Zr0.5Ti0.5Si2 (Cmcm, orthorhombic), random solid solution; DFT (r2SCAN); V/N 15.5 Å³/atom
Hf0.889Sn0.111Se2 (P-3m1, trigonal), random solid solution; r2SCAN+rVV10; V/N 25.5 Å³/atom
Zr5Ge1.5Pt1.5 (P6_3/mcm, hexagonal), random solid solution; DFT (r2SCAN); V/N 20.0 Å³/atom
ZnAl1.25V0.75O4 (I4_1/amd, tetragonal), random solid solution; r2SCAN+U; V/N 9.9 Å³/atom